- WMo2O8 in P-3m1, trigonal, (0001) biaxial strain, ε∥ = +3%, ε⊥ = 0: rVV10 lowest ω_opt(Γ) (< 0 if imaginary) 82.54 1/cm
- Zn6In2N in Fm-3m: HSE lowest ω_opt(Γ) (< 0 if imaginary) 52.07 1/cm
- MnPtCu2 in I4/mmm, tetragonal: SevenNet-0 (machine-learned potential) lowest ω_opt(Γ) (< 0 if imaginary) 92.54 1/cm
- stannite Cu2CdGeSe4, uniaxial strain ∥ [100]: +0.8%: r²SCAN lowest ω_opt(Γ) (< 0 if imaginary) 46.35 1/cm